Calculated properties

When a silver dopant on an yttrium site in ThSi2-type YSi2 [I4_1/amd, No. 141] (1 in 18) is calculated with r2SCAN+SOC, the density of states within about 0.4 eV of the Fermi level is 0.414 states/eV per atom.